Simulation summary

compound	symmetry	functional	r2SCAN band gap without spin-orbit coupling [eV]	experiment
Ba3In2Sb4	Pnnm	DFT-r2SCAN	0.27	-
ordered Rb0.5Na0.5BH4	P3m1, trigonal	DFT-r2SCAN	6.69	-
AgBaSb	P-6m2, hexagonal	DFT-r2SCAN	0.30	-
Bi2YLi2Na	P-3m1, trigonal	DFT-r2SCAN	0.12	-
KIO4	I41/a, tetragonal	DFT-r2SCAN	3.14	-
LiNbO3-type SnMgO3	-	DFT-r2SCAN	3.18	SnMgO3 (phase not stated): optical gap 3.38 eV (film, direct allowed, spray-deposited from 1:1 Mg:Sn solution, annealed at 500 C, Tauc plot)
CaTiP2O8	C2/c, monoclinic	DFT-r2SCAN	3.07	-
(NS2)(AsF6)	C2/m	DFT-r2SCAN	2.63	-
C9H14Cl4	P-1	DFT-r2SCAN	4.77	-
CeLiCsCl6	P-31c, trigonal	DFT-r2SCAN	1.93	-
InPb2LiBr6	R3, rhombohedral	DFT-r2SCAN	2.54	-
PdB2O4	I-42d, tetragonal	DFT-r2SCAN	1.22	-
SrBa2O3	Fddd, orthorhombic	DFT-r2SCAN	2.70	-
AlSbO3	P212121, orthorhombic	DFT-r2SCAN	4.40	-
PdK2F4	C2/m, monoclinic	DFT-r2SCAN	2.50	-
AgLaBaTeS2	Cmcm, orthorhombic	DFT-r2SCAN	1.54	-
K2B12F12·4H2O	P-1, triclinic	DFT-r2SCAN	3.11	-
C15H11ClLiN3O4	P-1, triclinic	DFT-r2SCAN	2.95	-
Fr2KZrOF5	I4mm	DFT-r2SCAN	5.36	-
TiSrO3	R-3c, rhombohedral	DFT-r2SCAN	2.32	TiSrO3 (Pm-3m): band gap 3.2 eV (bulk)
YS2	P21/c, monoclinic	DFT-r2SCAN	0.69	-
YNaGeCl6	P-31c, trigonal	DFT-r2SCAN	4.55	-
PdCs2Sb2	Cmcm, orthorhombic	DFT-r2SCAN	0.96	-
PdBiAgSe3	P212121, orthorhombic	DFT-r2SCAN	0.68	-